Calculated properties

PBEsol run on ScNbCo2(110) surface [P4/mmm, No. 123], 4.3 Å thick finished: magnetic moment = 0.0 μB/atom